{"formula": "*NH3 → *NH2 + *H on (CH3)3CN*-precovered Mo(110), 1.7 (CH3)3CN* nm⁻²", "case": "slab area 1.75 × 10⁻¹⁴ cm² per cell", "xc": "r2SCAN+rVV10//rev-vdW-DF2", "remark": "the same calculation in rev-vdW-DF2 missed its lab check on clean surfaces' barriers; the clean surface's cell may differ in width", "ΔEa,app (covered − clean), with gas-phase reference states [eV]": 0.02}
{"formula": "the reaction CH3CH2OH* → CH2CH2OH* + H* on Ru(0001) precovered with 1.3 PhEt per nm²", "case": "1.59 nm² cell, PhEt: ethylbenzene", "xc": "optB88-vdW//rev-vdW-DF2", "remark": "the same calculation in rev-vdW-DF2 missed its lab check on clean surfaces' barriers; the clean surface's cell may differ in width", "ΔEa,app (covered − clean), with gas-phase reference states [eV]": 0.34}
{"formula": "Rh(CH2CHCH2)3* + O* → Rh(CH2CHCH2)2(CH2CHCH)* + OH* on Rh(111) predosed to 5.1 O per nm²", "case": "slab area 1.57 × 10⁻¹⁴ cm² per cell", "xc": "RPBE//rev-vdW-DF2", "remark": "the clean surface's cell may differ in width", "ΔEa,app (covered − clean), with gas-phase reference states [eV]": 0.53}